AlN, Al-site Re (Re(Al)), charge -1, spin 5/2, about C3v symmetry, nucleus: Al with 4 N at 1.85 to 1.90 Å, 3.22 Å from the atom with the most spin, mean of 3 alike by DD-PBE0 on HSE06 geometries -> quadrupole coupling eQVzz/h of ²⁷Al -2.45 MHz, net spin on the atom (in its Voronoi cell) 0.018 electrons